Simulation summary

With r2SCAN, we obtain for a (100)-oriented surface of BaMnFeAs₂ in I-4m2 (5.9 Å film) a highest spin magnetic moment among all atomic sites of 3.595 μB.